Computed values

compound & symmetry & functional & elastic constant C33 [GPa] & elastic constant C44 [GPa] & elastic constant C66 [GPa] & experiment \\
\hline
α-GeTe & - & optB86b-vdW & 43.8 & 34.0 & 38.5 & - \\
C15 MgCu$_{2}$ & - & r2SCAN+D4 & 152 & 50.3 & 50.3 & C44 42.3 GPa \\
half-Heusler ZrNiSn & F-43m & MS2 & 262 & 73.7 & 73.7 & - \\